Computed values

gaseous WCp(NO), name: (cyclopentadienyl)(nitrosyl)tungsten / PBE0-D3(BJ)//ωB97X-D3(BJ) (remark: not checked against measurements) / VDE (anion): 1.52 eV